DFT results

When Os2N3F3 in C2 is calculated with GGA-PBEsol, the average nearest-neighbor distance at the 5-coordinate Os site is 1.906 angstrom.